Crystal & Space group & Functional & Result \\
\hline
Na$_3$NiH$_5$ & Cmcm, no. 63 & r²SCAN & elastic constant (C44) 26.1 GPa; elastic constant (C55) 24.7 GPa; elastic constant (C66) 18.6 GPa \\
FrRb$_2$Au$_3$Sb$_2$ & R$\bar{3}$m, no. 166 & r²SCAN with spin–orbit coupling & r2SCAN gap with the coupling 1.18 eV \\
U$_3$MnSb$_5$ & P6$_3$/mcm, no. 193 & r²SCAN & resistivity times mean free path along worst axis 61.1 ×10⁻¹⁶ Ω m²; spin polarisation of current -67 % \\
ZnPdO$_3$ & R$\bar{3}$, no. 148 & r²SCAN & quadrupole coupling size (O) 7.20 MHz; highest NQR line (O) 2.14 MHz \\
UCs$_{2}$Br$_{5}$F & Cm, No. 8 & r²SCAN+U & nearest neighbours (U–F) 2.07 Å; nearest neighbours (U–Br) 2.77 Å; nearest neighbours (Cs–F) 3.32 Å; nearest neighbours (Cs–Br) 3.71 Å \\
LaIn$_2$SnTe$_4$ & P2/m, no. 10 & r²SCAN+rVV10 & resistivity times mean free path along worst axis 48.0 ×10⁻¹⁶ Ω m² \\
VSe & P63/mmc & r²SCAN & largest spin moment within a sphere 2.39 μB; best other order less best altermagnet -76 meV per magnetic atom \\
Zr4InSnN2 & P-6m2 & r²SCAN & absorption of a small sphere in water (400 to 700 nm) 15 μm²/μm³; absorption of a small sphere in water (700 to 1350 nm) 5.8 μm²/μm³ \\
Na$_3$CeY$_2$O$_6$ & C2/m, no. 12 & r²SCAN+U shifted to the HSE06 gap & refractive index at 589 nm (perpendicular to the ab plane) 1.77; refractive index at 589 nm (along a) 1.88; refractive index at 589 nm (along b) 1.88 \\
BiScO$_3$ & C2/c, no. 15 & r²SCAN & elastic constant (C11) 189 GPa; elastic constant (C12) 40.2 GPa; elastic constant (C13) 81.4 GPa; elastic constant (C22) 145 GPa; elastic constant (C23) 54.5 GPa; elastic constant (C33) 224 GPa \\
K$_2$PbSnTe$_4$ & I$\bar{4}$2m, no. 121 & r²SCAN+rVV10 & band centre from the valence band top (filled shells, Sn 5s) -8.01 eV; electrons per atom (filled shells, Sn 5p) 2.3; electrons per atom (filled shells, Te 5s) 1.8; band centre from the valence band top (filled shells, Te 5s) -10.74 eV; electrons per atom (filled shells, Te 5p) 4.6; band centre from the valence band top (filled shells, Te 5p) -2.09 eV \\
Am$_2$Pd$_2$Zn & Immm, no. 71 & r²SCAN & net moment 2.88 μB/atom \\
YAuAl2 & Cmcm & r²SCAN & elastic constant (C11) 195 GPa; elastic constant (C12) 57.0 GPa; elastic constant (C13) 84.6 GPa; elastic constant (C22) 213 GPa; elastic constant (C23) 50.2 GPa; elastic constant (C33) 154 GPa \\
SrAg2NpBr8 & P-1 & r²SCAN+U & energy above hull 28 meV/atom; density 4.79 g/cm³ \\
YAl$_2$ & P6$_3$/mmc, no. 194 & r²SCAN & resistivity times mean free path along worst axis 17.0 ×10⁻¹⁶ Ω m² \\
HfTiRh$_4$Zn$_2$ & P4/mmm, no. 123 & r²SCAN & mean interband ε2 from 800 to 2500 nm 45 \\